Q: What does rev-vdW-DF2 give for the reaction CH3OH* → CH3* + OH* on Ru(10-15) precovered with 2.2 tmm per nm² (1.35 nm² cell, tmm: trimethylenemethane) (remark: this method missed its lab check on clean surfaces' barriers; the layer rearranges into a lower form than its reference; the layer has a lower arrangement that the search missed; counts from the reactant's rearranged layer; the search may have missed a lower arrangement of the layer)?
A: The forward barrier Ea,fwd, referenced to the adsorbed reactant is 1.41 eV.

Q: What does r2SCAN meta-GGA give for a Ga atom (bonded to 4 O; 2.87 Å from the defect) at an O vacancy with one H 2.9 Å away (charge -1; as H on metal; the missing O was bonded to 2 In, 1 Ga and 1 Zn; the metals nearest to the vacant site are Ga at 1.6 Å, In at 1.9 Å, Zn at 2.3 Å, In at 2.3 Å and Zn at 3.0 Å) in a-In–Ga–Zn–O with cation ratio In:Ga:Zn = 2:1:1 (remark: such values missed their lab check; a learned potential made the glass; it may ionize in a larger cell; metals trap two of the electrons, and in HSE06 such forms are almost never as stable as charge +1; the sign means little, as η is near 1)?
A: The ⁷¹Ga QCC (C_Q) is -15.5 MHz and the quadrupolar asymmetry parameter ηQ is 0.95.

Task: estimate the HSE06 hybrid DFT result for N on Si's site near the interface of pseudomorphic Si0.75Ge0.25 on Si(001) (7.9 Å into the Si0.75Ge0.25 from interface 1, at a site bonded to 1 Ge + 3 Si) (remark: one site in one model; this method missed its lab check).
Answer: Fermi-contact term A_iso for Ge-73, atom of highest spin density, q = 0 -123.6 MHz

Q: What does RPBE give for the clean NiAl(110) surface with an adsorbed Sn_2 cluster (lowest form found, unreacted with the surface) (remark: the same calculation in r2SCAN+rVV10 missed its lab check)?
A: The per-atom dissociation energy of the supported cluster into isolated adatoms is 0.11 eV, the dissociation energy for loss of one atom as an isolated adatom is 0.21 eV and the per-atom atomization energy of the supported cluster, to free atoms and the bare surface is 3.23 eV.

Q: What does r2SCAN meta-GGA give for chlorine interstitial (Cl_i) in amorphous In-Zn oxide with In:Zn = 1:3 (at a site where it rests at charge -1 as a chloride ion, with Cl bonded to Zn at 2.43 Å, Zn at 2.71 Å, Zn at 2.72 Å, In at 2.79 Å, Fermi level at the conduction band minimum, against ½Cl2) (remark: a learned potential made the glass; not checked against measurements; one site in one model; includes a lasting rearrangement of the glass)?
A: The defect formation energy E^f[X^q] for q = -1 is -0.29 eV.

Q: What does r2SCAN meta-GGA give for a Zn atom (bonded to 4 O; 2.82 Å from the defect) at interstitial H (charge -1; as a hydroxyl; nearest metals In at 2.5 Å, In at 2.5 Å, In at 2.7 Å, Zn at 2.8 Å and In at 2.9 Å) in amorphous indium-zinc oxide (1:1 In:Zn) (remark: such values missed their lab check; a learned potential made the glass; it may ionize in a larger cell; metals trap two of the electrons, and in HSE06 such forms are almost never as stable as charge +1; the sign means little, as η is near 1)?
A: The electric quadrupole interaction constant C_Q(⁶⁷Zn) is 18.4 MHz and the quadrupolar asymmetry parameter ηQ is 0.90.

Q: What does HSE06 hybrid DFT give for a Si atom occupying an Al lattice site next to a missing N atom (SiAl–VN) in wurtzite aluminium nitride (P6₃mc) (net spin 1 μB at charge -1 and 0 μB at charge -2, in a metastable form at charge -1) (remark: one charge is never the lowest (negative U))?
A: The E(−2/−1) - E_VBM is 4.57 eV and the E_CBM - E(−2/−1) is 1.02 eV.

Task: estimate the r2SCAN meta-GGA result for a Sn atom occupying a Ga lattice site next to a N interstitial (Sn_Ga–Nᵢ) in wurtzite gallium mononitride (charge 0, C1 but nearly Cs symmetry, local vibrational mode: the 3rd highest of 4, in a phonon gap) (remark: its lab check passed, but had no case like this).
Answer: harmonic ¹⁴N → ¹⁵N isotope shift for the defect N atom -6.2 cm⁻¹ and change in harmonic vibrational wavenumber when one ¹⁴N lying 1.57 Å from the defect's nitrogen is replaced by ¹⁵N -6.1 cm⁻¹

Q: What does a mean-field microkinetic model on optB88-vdW//rev-vdW-DF2 (worse than guessing on published processes) give for thermal ALD of CuAl2 on Al/Cu-terminated θ-CuAl2(101) from Cu(dmap)2, then AlCl3, then H2 (doses: 10 Pa for 2 s then 100 Pa for 10 s then 100 Pa for 10 s, with 5 s purges, dmap: 1-dimethylamino-2-propoxide) (remark: this model missed its lab check; the precursor already loosens a ligand as it lands; the model has no sink for the precursor's carbon, so any that stays limits growth; saturation is unsure, as dense layers rebuild the surface; no growth of CuAl2; that may be false, as this functional puts deposition too far uphill; not yet steady)?
A: The net Al gain per ALD cycle at a substrate temperature of 300 °C is 0.00 atoms/nm² and the net Cu gain per ALD cycle at a substrate temperature of 300 °C is 0.037 atoms/nm².

Task: estimate the DD-r2SCAN result for a Te atom occupying an As lattice site next to a missing As atom (TeAs–VAs) in zinc-blende gallium monoarsenide (F4̄3m) (net spin 1 μB at charge +1 and 0 μB at charge 0) (remark: one charge is never the lowest (negative U); such values missed their lab check).
Answer: vertical optical emission energy, conduction band to defect, charge +1 before capture 0.44 eV and vertical excitation energy from the VBM to the defect level, initial charge state +1 0.91 eV

Task: estimate the r2SCAN meta-GGA result for an Au atom occupying an Al lattice site (AuAl) in ScAl intermetallic (Pm3̄m) (remark: not checked against measurements).
Answer: heat of solution of gold (references: bulk Au and bulk Al) -0.44 eV

Task: estimate the r2SCAN+rVV10 on rescaled rev-vdW-DF2 geometries result for atomic silicon incorporated interstitially just below the Al-terminated (110) facet of Al₃Ti (1.4 Si atoms/nm², most stable site 2.15 to 5 Å deep) (remark: the same calculation in rev-vdW-DF2 missed its lab check on pure metals; metastable, as a structure with a displaced host atom lies over 1 eV lower; reference state: metastable, as a structure with a displaced host atom lies lower).
Answer: energy relative to adsorbed Si 1.41 eV

Task: estimate the LAK with a full core hole on r2SCAN geometries result for an O atom (neighbours Ga at 1.85 Å (which has 4 O), In at 2.10 Å (5 O), In at 2.16 Å (5 O)) in amorphous indium-gallium oxide (1:2 In:Ga) (defect-free, quenched sample 5, 1 eV broadening, energy scale calibrated to ZnO's measured peak) (remark: not checked against measurements; a learned potential made the glass).
Answer: σ_peak (O K-edge absorption, 1st of 3 peaks) 1.25 Mb, O K-edge XAS intensity at the top of peak 2 of 3 (as a cross section) 0.87 Mb and O K-edge XANES peak cross-section (peak 3 of 3) 0.39 Mb

Q: What does r2SCAN meta-GGA give for carborundum (F4̄3m) (in shear on (001) along [110], other stresses relaxed)?
A: The length of the most stretched Si–C bond at 17.5% shear strain is 2.019 angstrom, the length of the most stretched Si–C bond at 21% shear strain is 2.059 angstrom, the length of the most stretched Si–C bond at 24.5% shear strain is 2.111 angstrom, the length of the most stretched Si–C bond at 28% shear strain is 2.196 angstrom, the length of the most stretched Si–C bond at 28.5% shear strain is 2.208 angstrom and the length of the most stretched Si–C bond at 28.9% shear strain is 2.228 angstrom.

Task: estimate the DD-PBE0 result for H_i in a-In-Ga-Zn-O (In:Ga:Zn = 2:2:1) (168-atom sample no. 4, Fermi level at the conduction band minimum, against ½H2) (remark: a learned potential made the glass; not checked against measurements).
Answer: E_f at the most stable site (q = +1) -0.46 eV and formation energy at the most stable site in charge state -1 (hydride only at charge -1) -0.03 eV

Task: estimate the PBE0-D3(BJ)/SMD//B3LYP-D4 result for H₃PO₄-induced scission of the Si–O linkage of Si(OH)₃-OH in the aqueous phase (1 further explicit water, etchant at 1 mol/L, associative path) (remark: this method missed its lab check; in ωB97M-V/SMD it lies below a neighboring minimum, so is no barrier from that side).
Answer: Gibbs free energy difference ΔG at 25 °C of transition state 1 (Si-O formation accompanied by H transfer) with respect to the sum of the isolated reactants 43.7 kJ mol⁻¹

Task: estimate the r2SCAN meta-GGA result for a Ga atom (bonded to 5 O at 1.87 to 2.04 Å) in amorphous indium-gallium oxide (1:5 In:Ga) (defect-free, quenched sample 8) (remark: such values missed their lab check; a learned potential made the glass).
Answer: ⁷¹Ga QCC (C_Q) 9.4 MHz and quadrupolar asymmetry parameter ηQ 0.36

Task: estimate the r2SCAN-D4//ωB97X-D3(BJ) result for the gas-phase dissociation SbMe2(NEt2) → SbMe(NEt2) + CH3 (remark: not checked against measurements).
Answer: bond dissociation energy (BDE) at 0 K 2.17 eV

Task: estimate the r2SCAN meta-GGA result for Cl on a Si site at the Si-terminated NiSi₂(111)/N-terminated TiN(111) coincidence interface (substituting for Si 1.5 Å from the interface plane, one solute atom per 0.88 nm², matched at 7:12 surface cells, rotated by 10.9°, TiN strained by -2.8% and -2.8%) (remark: not checked against measurements; an idealized interface, with no sites tried inside the TiN).
Answer: segregation energy E_seg (zero: solute substituting in bulk NiSi₂, negative: bound) -1.39 eV

Task: estimate the LAK on r2SCAN geometries result for an O atom (bonded to 2 Ga and 2 Zn; 3.72 Å from the defect) at interstitial H (charge +1; as a hydroxyl; nearest metals Ga at 2.4 Å, Ga at 2.4 Å, Ga at 2.4 Å, Ga at 2.5 Å and Ga at 2.9 Å) in amorphous gallium-zinc oxide (5:1 Ga:Zn) (remark: such values missed their lab check; a learned potential made the glass).
Answer: C_Q (e²qQ/h) of ¹⁷O -2.80 MHz

Task: estimate the RPBE//r2SCAN+rVV10 result for the reaction Br(g) → Br(surface) on rhodium (111) surface, bare before adsorption, with 12.1 × 10¹⁴ Br atoms/cm² adsorbed (0.75 nm² cell) (remark: r2SCAN+rVV10 missed its lab check; a rebuilt layer, which a real surface needn't reach; r2SCAN+rVV10's magnetism here may be an artefact).
Answer: average reaction energy from zero to this coverage -1.82 eV

Task: estimate the r2SCAN meta-GGA result for Co diffusion via vacancies in niobium disilicide (P6₂22) (on Nb's site, paired with a vacancy of Nb, rich limits set by the pure elements or spontaneous vacancies, ignoring other compounds) (remark: this method missed its lab check; an upper bound; diffusion in real samples may be far faster).
Answer: activation energy of diffusion with equilibrium vacancies, Nb-rich 8.36 eV and activation energy of diffusion with equilibrium vacancies, Si-rich 6.76 eV

Task: estimate the transition-state theory on PBEsol with r2SCAN+rVV10's prefactor result for a single F adatom on monolayer 1T-HfSe2 (remark: the same calculation in r2SCAN+rVV10 missed its lab check on barriers).
Answer: site-to-site jump frequency per path along the easiest direction at 25 °C 0.085 s⁻¹, site-to-site jump frequency per path along the easiest direction at 100 °C 49 s⁻¹, site-to-site jump frequency per path along the easiest direction at 250 °C 68000 s⁻¹ and site-to-site jump frequency per path along the easiest direction at 400 °C 3.8e+06 s⁻¹

Task: estimate the r2SCAN ΔSCF on r2SCAN+rVV10 geometries result for a surface O atom (bonded to Ga, and to Si of the adsorbate; 0.5 Å above the adsorbate-free surface's top heavy atom) beside reacted Si2Cl6 (split into Cl4Si2 (on O) and 2 × Cl (on Ga)) on clean (010) surface of β-Ga₂O₃ (coverage 0.73 per nm²) (remark: its lab check passed, but had no case like this; the surface is metastable, as it has a lower form; other products may be lower).
Answer: O 1s binding energy (referenced to the vacuum level of the adsorbate-free surface, calibrated to one measured line) 537.15 eV, O 1s binding energy shift relative to the substrate peak 0.81 eV, O 1s initial-state shift vs. the substrate line 0.63 eV and O 1s core-level shift from the substrate line (final-state part only) 0.18 eV

Task: estimate the LDA on PBEsol geometries result for copper atoms randomly occupying silicon lattice sites in nickel disilicide (Fm3̄m) (5.8 per 100 lattice sites, or 9% of the Si sites).
Answer: N(EF) 0.22 states/(eV atom)

Q: What does HISS give for a Fe atom occupying a Hf lattice site (FeHf) in hafnium zirconate (Pc) (net spin 4 μB at charge +2 and 5 μB at charge +1, in a metastable form at charge +2) (remark: the same atoms are lower as another defect; may be a broken-symmetry spin state; the spin is unsure; such values missed their lab check)?
A: The vertical optical emission energy, conduction band to defect, charge +2 before capture is 4.21 eV.

Q: What does DD-RSH-CAM give for an Ir atom occupying a Si lattice site (IrSi) in zircon (ZrSiO₄) (remark: spin-orbit coupling matters here, and is left out; less sure for a partly filled d or f shell)?
A: The E(+2/+3) - E_VBM is 1.06 eV, the E_CBM - E(+2/+3) is 6.94 eV, the E(+1/+2) - E_VBM is 1.99 eV, the E_CBM - E(+1/+2) is 6.01 eV, the E(0/+1) - E_VBM is 2.93 eV and the E_CBM - E(0/+1) is 5.07 eV.

Task: estimate the r2SCAN+rVV10 result for a Xe atom (no bond to the surface) of reacted XeF2 (split into Xe (with no bond to the surface) and 2 × F (on Ti)) on (001)-oriented anatase TiO₂ after surface hydroxylation (4.7 × 10¹⁴ terminal OH groups/cm²) (coverage 0.78 per nm²) (remark: the real surface's full reconstruction is left out; other products may be lower).
Answer: vertical distance above the highest heavy atom of the adsorbate-free surface 2.1 angstrom

Task: estimate the r2SCAN+rVV10 result for P21/c monoclinic HfO₂ in which Se occupies 1.56% of the anion sites (stress-free, Hf32O63Se cell) (remark: not checked against measurements).
Answer: total energy difference with respect to the polar Pca2_1 polymorph -50.8 meV per formula unit

Q: What does r2SCAN meta-GGA give for V substituting for W in amorphous W₅₀Si₂₀N₃₀ (mean over sites) (remark: a learned potential made the glass)?
A: The V Bader charge is 1.26 e, the V_Bader(V) is 9.6 Å^3, the V magnetic moment is 0.2 Bohr magnetons and the shortest interatomic distance from V is 1.94 angstrom.

Task: estimate the r2SCAN with half a core hole result for an O atom (neighbours In at 2.05 Å (which has 5 O), In at 2.06 Å (5 O), In at 2.10 Å (6 O)) in amorphous In-Ga oxide (In:Ga = 3:1) (defect-free, quenched sample 7, 1 eV broadening, energy scale calibrated to ZnO's measured peak) (remark: such values missed their lab check; a learned potential made the glass).
Answer: rising-edge energy at 0.25 Mb in the O K-edge absorption spectrum 531.05 eV, center of gravity of the O K-edge absorption from 528 to 548 eV 538.55 eV, E_peak (O K-edge XAS, peak 1 of 3) 533.2 eV, absorption peak position E_peak at the O K edge (peak 2 of 3) 540.7 eV and photon energy at the 3rd of 3 O K-edge absorption maxima 545.1 eV

Task: estimate the TASK result for O_i point defect near the interface of a-Al₂O₃ on a-In₃GaZn₂O₈ (2.9 Å into the amorphous Al2O3 from interface 2, bonded to 2 Al + 1 In at charge +2, bonded to 2 Al + 1 Zn at charge -2) (remark: one site in one model; the glass itself may hold the carrier; includes a wider rearrangement of the stack; the defect moves or rebonds away from this site; not converged with the cell's size; its depth differs with its charge; the same calculation in HSE06 missed its lab check).
Answer: Et − Ev (0/-2), a-In₃GaZn₂O₈ 0.49 eV